Calculated properties

When the gas-phase dissociative ionization e⁻ + ZrOBr2 → ZrBr2⁺ + O + 2 e⁻ is calculated with CCSD(T)//ωB97X-D3(BJ) (remark: not checked against measurements), the thermochemical onset at 0 K is 14.90 eV.

We ran B2GP-PLYP-D3(BJ)//ωB97X-D3(BJ) on the gas-phase dissociative ionization e⁻ + TeH(CF3) → TeH⁺ + CF3 + 2 e⁻ (remark: not checked against measurements) and found that its thermochemical onset at 0 K is 11.06 eV.

When the gas-phase dissociative electron attachment e⁻ + SbO2 → SbO⁻ + O is calculated with CCSD(T)//ωB97X-D3(BJ) (remark: not checked against measurements), the thermochemical onset at 0 K is 1.52 eV.

We ran PBE0-D3(BJ)//ωB97X-D3(BJ) on the gas-phase dissociative ionization e⁻ + MeOCH2CH2OMe → CH3OCHCH2OCH3 + H⁺ + 2 e⁻ (parent molecule: 1,2-dimethoxyethane) and found that its thermochemical onset at 0 K is 17.45 eV.

When dissociative electron capture by gaseous SiF2(NH3) to form atomic fluorine and SiF(NH3)⁻ (a loose cluster of fragments) is calculated with PBE0-D3(BJ)//ωB97X-D3(BJ) (remark: not checked against measurements), the thermochemical onset at 0 K is 5.93 eV.

We ran CCSD(T)//ωB97X-D3(BJ) on the gas-phase dissociative ionization e⁻ + Bi(vinyl)3 → Bi(vinyl)2⁺ + C2H3 + 2 e⁻ (remark: not checked against measurements) and found that its thermochemical onset at 0 K is 9.41 eV.

When the ionizing collision of an electron with a free GeH(SiH3) molecule producing Ge(SiH3) + H⁺ + 2e is calculated with r²SCAN-D4//ωB97X-D3(BJ) (remark: not checked against measurements), the thermochemical onset at 0 K is 16.42 eV.

We ran r²SCAN-D4//ωB97X-D3(BJ) on the gas-phase dissociative electron attachment e⁻ + ZnEt(OMe) → ZnEt⁻ + OCH3 (remark: not checked against measurements) and found that its thermochemical onset at 0 K is 2.76 eV.